Computed values

Ag3Pd3Cd2 (Fmmm)
functional: DFT (LDA)
remark: doubtful: it includes the strain energy of another functional's geometry
mixing energy relative to Ag3Cd and Pd3Cd in the Pm-3m structure: -84.83 meV atom⁻¹